{"formula": "otherwise unpassivated Si(001)-2×1 surface", "case": "band of the bend of GeH bonded to three Si (2 modes per cell) at the reacting site before the step Cl* + H* → HCl(g) (at the two atoms of one dimer (Si-Cl and Ge-H)), computational cell 2.4 nm² in area", "xc": "r²SCAN+rVV10", "remark": "not checked against measurements", "surface-normal component of the infrared intensity per cell [km/mol]": 5.1}
{"formula": "(101)-oriented alpha-cristobalite SiO2 with 4.9 Q3 Si-OH surface sites per nm²", "case": "band of the bend of HfH bonded to four O (one mode per cell) at the reacting site after the step O-Hf(OMe)3* → O-HfH(OMe)2* + H2C=O (earlier: Hf(OMe)4 monomer binds at O-H and loses OMe as MeOH), computational cell 1.6 nm² in area", "xc": "DFT-PBEsol", "remark": "not checked against measurements; another conformer than in r2SCAN+rVV10; the product may have lower forms", "surface-normal component of the infrared intensity per cell [km/mol]": 0.0}
{"formula": "clean Mo(110)", "case": "band of the antisymmetric C-H stretch of CH3 bonded to N (2 modes per cell) at the reacting site before the step NMe2* → NMe* + CH3* (earlier: NMe2 is adsorbed alone), computational cell 1.1 nm² in area", "xc": "r²SCAN+rVV10", "remark": "not checked against measurements", "surface-normal component of the infrared intensity per cell [km/mol]": 2.0}
{"formula": "AlN(10-10) fully covered with Al–NH2 and N–H groups (one adsorbate per top-layer Al or N)", "case": "band of the torsion of NH2 bonded to Al (mixed with the wag of NH2 bonded to Al; rock of NH2 bonded to Al; one mode per cell) at the reacting site before the step N-H* + HfCl4 → N-HfCl3* + HCl, computational cell 0.9 nm² in area", "xc": "rev-vdW-DF2", "remark": "not checked against measurements; less sure, as it couples to atoms that were held", "surface-normal component of the infrared intensity per cell [km/mol]": 18}
{"formula": "a-InGaZnO4 (6.9 OH/nm²)", "case": "band of the rock of CH3 bonded to C (mixed with the rock of CH2 bonded to C and O; the 3rd highest in wavenumber of 3 such; 4 modes per cell) at the reacting site after the step O-H* + Si(OEt)4 → O-Si(OEt)3* + EtOH, computational cell 1.2 nm² in area", "xc": "rev-vdW-DF2", "remark": "not checked against measurements; one small patch, and a learned potential made the glass; the product may have lower forms", "surface-normal component of the infrared intensity per cell [km/mol]": 7.0}
{"formula": "clean W(110)", "case": "band of the skeletal bend at CH bonded to two C and two W (mixed with the W-C stretch of CH bonded to two C and W; one mode per cell) at the reacting site after the step RuCp2 → Ru(C5H5)* + C5H5*, computational cell 1.1 nm² in area", "xc": "rev-vdW-DF2", "remark": "not checked against measurements; the product may have lower forms", "surface-normal component of the infrared intensity per cell [km/mol]": 0.0}
{"formula": "a-Al2O3 (7.2 OH/nm²)", "case": "band of the O-H stretch of OH bonded to two Al (the higher in wavenumber of 2 such; one mode per cell), computational cell 1.1 nm² in area", "xc": "DFT-PBEsol", "remark": "not checked against measurements; one small patch, and a learned potential made the glass; rough, from few k-points", "IR intensity per cell summed over both in-plane directions [km/mol]": 26}
{"formula": "β-Si3N4(0001) with surface densities of 6.0 nm⁻² for NH2 and 6.0 nm⁻² for NH", "case": "band of the antisymmetric N-H stretch of weakly hydrogen-bonded NH2 bonded to Hf and Si (one mode per cell) at the reacting site before the step N-HfCl3* + N2H4 → N-HfCl2(NHNH2)* + HCl (earlier: HfCl4 binds at N-H and loses Cl as HCl), computational cell 1.5 nm² in area", "xc": "DFT-PBEsol", "remark": "not checked against measurements; rough, from few k-points", "IR intensity per cell summed over both in-plane directions [km/mol]": 140}
{"formula": "clean Ru(0001)", "case": "band of the C-C stretch of CH bonded to two C (mixed with the bend of CH bonded to two C and Ru; C-C stretch of CH bonded to two C and Ru; one mode per cell) at the reacting site before the step C5H5* + H* → CpH (earlier: CpH dissociates at a bond to H), computational cell 1.0 nm² in area", "xc": "DFT-PBEsol", "remark": "not checked against measurements", "surface-normal component of the infrared intensity per cell [km/mol]": 0.0}
{"formula": "clean Cu(100)", "case": "band of the antisymmetric deformation of CH3 bonded to Si (mixed with the antisymmetric deformation of CH3 bonded to N; umbrella of CH3 bonded to N; 7 modes per cell) at the reacting site after the step SiMe3(NMe2) → SiMe3* + NMe2*, computational cell 1.0 nm² in area", "xc": "rev-vdW-DF2", "remark": "not checked against measurements; the product may have lower forms", "surface-normal component of the infrared intensity per cell [km/mol]": 1.5}
{"formula": "clean Al(111)", "case": "band of the antisymmetric deformation of CH3 bonded to N (4 modes per cell) at the reacting site after the step SiMe3(NMe2) → SiMe3* + NMe2*, computational cell 1.1 nm² in area", "xc": "r²SCAN+rVV10", "remark": "not checked against measurements; the product may have lower forms", "surface-normal component of the infrared intensity per cell [km/mol]": 4.2}
{"formula": "clean Rh(111)", "case": "band of the up-and-down vibration of H bonded to three Rh (2 modes per cell) at the reacting site after the step H2 → H* + H* (H2 dissociates at a bond to H), computational cell 1.0 nm² in area", "xc": "DFT-PBEsol", "remark": "not checked against measurements; the product may have lower forms", "surface-normal component of the infrared intensity per cell [km/mol]": 0.1}
{"formula": "clean Si0.75Ge0.25(001) with the 2×1 reconstruction", "case": "band of the wag of SiH2 bonded to two Si (mixed with the twist of SiH2 bonded to two Si; one mode per cell) at the reacting site after the step Si2H6(g) → Si2H5* + H* (at the two atoms of one dimer (bare Si and bare Si)), computational cell 2.4 nm² in area", "xc": "r²SCAN+rVV10", "remark": "not checked against measurements; the product may have lower forms", "surface-normal component of the infrared intensity per cell [km/mol]": 1.4}
{"formula": "hydroxylated (001)-oriented monoclinic HfO2 surface with 7.6 × 10¹⁴ bridging OH/cm²", "case": "band of the O-H stretch of OH bonded to two Hf (4 modes per cell), computational cell 1.1 nm² in area", "xc": "HSE06-D3(BJ)", "remark": "not checked against measurements", "surface-normal component of the infrared intensity per cell [km/mol]": 54}
{"formula": "Ge(100)-(2×1), with one H on each dimer atom", "case": "band of the symmetric C-H stretch of CH3 bonded to N (mixed with the C-H stretch of CH2 bonded to C and N; the higher in wavenumber of 2 such; one mode per cell) at the reacting site after the step Ge-H* + Hf(NEtMe)4 → Ge-Hf(NEtMe)3* + HNEtMe, 1.3 nm² cell", "xc": "DFT-PBEsol", "remark": "not checked against measurements; the product may have lower forms", "surface-normal component of the infrared intensity per cell [km/mol]": 0.3}